DFT results

With PBEsol, we obtain for a (100) film of LuFe4Ge2 (about 10 Å thick, with Si for the outermost Ge) a work function Φ of 4.64 eV. With HSE06, we obtain for a (110)-oriented slab of TaPt (~9 Å slab cut parallel to {11-22} of the hexagonal parent structure, with Ni occupying the outermost Pt sites) a work function Φ of 4.29 eV. With r²SCAN, we obtain for Mg₂IrZn₂(001) surface (C2/c) (9.9 Å thin film) a work function Φ of 3.96 eV. Calculations on the (110) surface of TiTa2 (I4/mmm) (7.0 Å film) with PBEsol yield a work function Φ of 4.85 eV. Calculations on Y₆GeTe₃Se₂(010) surface (C2/m) (18.6 Å thin film) with r2SCAN+SOC yield a work function Φ of 2.72 eV. Calculations on OsGa₂(001) surface (Fddd) (4.3 Å thin film) with WC yield a work function Φ of 4.71 eV. Calculations on the (10-10) surface of HfZr2 (P6/mmm) (4.3 Å film) with r²SCAN yield a work function Φ of 3.40 eV. Calculations on Mo₃Ag(010) surface (Cmmm) (6.5 Å thin film) with r²SCAN yield a work function Φ of 4.60 eV. Calculations on MgAu₄Zn₂Al(101̄0) surface (R3̄m) (6.5 Å thin film) with SG4 yield a work function Φ of 4.23 eV. Calculations on CaPdBi(110) surface (F4̄3m) (9.5 Å thin film) with r²SCAN yield a work function Φ of 3.53 eV. With LDA, we obtain for a free-standing 2D crystal of WV₃Se₈ (Cm) (2-layer slab) (remark: doubtful) a work function Φ of 5.70 eV. With vdW-DF2, we obtain for CaLa₂Pt₂PdSn₃(010) surface (Amm2) (13.1 Å thin film) a work function Φ of 3.22 eV. With PBEsol, we obtain for Ru₅Ni₂(101̄1) surface (R3̄m) (11.4 Å thin film) a work function Φ of 4.87 eV. Calculations on a (010)-oriented slab of Ni₂GaP (≈8-Å-thick layer, indices in the ordered crystal's lattice basis) with OFR2 yield a work function Φ of 4.72 eV. With PBEsol, we obtain for MnIrCoAl(110) surface (F4̄3m) (8.3 Å thin film) a work function Φ of 4.83 eV. Calculations on the (11-20) surface of Mn2AuC (R-3m) (5.8 Å film) with HSE03 (remark: doubtful) yield a work function Φ of 4.01 eV. Calculations on a (100) film of Ca2Pd2Cu (about 7 Å thick (on the ordered crystal's own axes), with Ba for the outermost Ca) with r²SCAN yield a work function Φ of 2.32 eV. With r2SCAN+D3(BJ), we obtain for Hf₄CuZn₃(110) surface (P4/mmm) (4.6 Å thin film) a work function Φ of 4.01 eV. With r²SCAN, we obtain for Cr₂SbTe₆(112̄0) surface (P3̄1m) (7.0 Å thin film) (remark: not the ground state; doubtful) a work function Φ of 5.32 eV. With PBEsol, we obtain for a (100)-oriented slab of InBiS₂ (~12 Å thick, indexed on the ordered crystal's axes, outermost S replaced by Te) (remark: doubtful) a work function Φ of 4.31 eV. Calculations on the (010) surface of Ti2WCu4Al (P21/m) (5.0 Å film) with r²SCAN yield a work function Φ of 3.78 eV. With r²SCAN, we obtain for the (100) surface of Ca2Pd2Ga (C2/c) (19.1 Å film) a work function Φ of 3.15 eV. Calculations on Au₃In₃Sn(112̄0) surface (R3̄) (8.2 Å thin film) with PBEsol yield a work function Φ of 4.33 eV. With LDA, we obtain for HfNb₂B₄(100) surface (Immm) (7.9 Å thin film) a work function Φ of 4.31 eV.